Simulation summary

Within r²SCAN+rVV10, cubic ZrSnPb2O6 (Fm-3m, no. 225) is found to have a formation energy of -2.20 eV/atom.